Simulation summary

Crystal, Space group, System, Method, Remark, Result, experimental value
BiSbTe2S, Cm, -, PBE+D3(BJ), -, mean distance from Te to its 3 nearest neighbours 3.026 Å; mean distance from S to its 3 nearest neighbours 2.882 Å, -
PtCoO₂ delafossite, -, "(112̄0) face, 7.0 Å film", PBEsol, -, work function 4.61 eV, -
ordered Sn₀.₂₅Si₀.₇₅, "P3̄m1, #164", "(101̄0) face, 10.5 Å film, hydrogen-capped", revTPSS, doubtful: it includes the strain energy of another functional's geometry, surface energy relative to the bulk and H2 molecules 0.062 J/m², -
BiSbTe₃, "P2₁/m, #11", "2D sheet, 2 layers", PET-OMAD-S+D3(BJ) (machine-learned potential), -, cleavage energy 0.76 J/m², -
rock-salt AgCl, Fm-3m, -, HSE06@PBE, -, calculated band gap 2.34 eV, band gap = 3.25 eV (indirect)
BaSrCd₄P₄ (barium strontium cadmium phosphide), "C2/m, #12", -, PBEsol+D3, doubtful, mean electron effective mass 0.10 electron masses, -
wurtzite beryllium monoxide, -, "(101̄0) face, 9.3 Å film", AM05, -, calculated smallest direct gap 6.271 eV, bulk BeO (P63mc): band gap = 10.5 eV
SnSSe, "P2/m, #10", "2D sheet, 5 layers", PBE+D3(BJ), -, hole mass (harmonic mean over directions) 0.634 m_e, -
ZnGe2SiTe2, R3m, -, PET-OMat-S (machine-learned potential), doubtful: it includes the strain energy of another functional's geometry, formation energy 0.02 eV per atom, -
nickel monosilicide, "Pmmn, #59", "(100) face, 4.4 Å film", optB88-vdW, -, calculated band gap 0.00 eV, "bulk NiSi (Pnma): band gap = 0 eV (metallic, no gap)"
MgSi, P-1, "Zn substituting for Mg (site 2 of 3), 1 in 18", RPBE+D3, doubtful: it includes the strain energy of another functional's geometry, substitution energy 0.77 eV, -
B4 magnesium monoxide, -, "(112̄0) face, 16.5 Å film", LDA, -, electron affinity 2.90 eV, MgO (Fm-3m): electron affinity = 1 eV
ordered Cd₀.₂₅Mg₀.₇₅O, "Amm2, #38", -, MACE-MPA-0 (machine-learned potential), -, bulk modulus 90 GPa, -
intermetallic Au₂Cu₃, "C2/m, #12", -, PET-OMat-S (machine-learned potential), -, shear modulus (Hill average) 27.10 GPa; Young's modulus (Hill average) 76.26 GPa, -
LiAlH4, Cmm2, "neutral H vacancy (site 1 of 2), under +0.75% of biaxial strain in the (110) plane, 48-atom cell, from the pure elements", PBEsol, -, formation energy 0.85 eV, -
HfSn₂GeO₈, "Cmm2, #35", "Hᵢ⁰, 24-atom cell, from the pure elements", LDA, doubtful: it includes the strain energy of another functional's geometry, formation energy 0.28 eV, -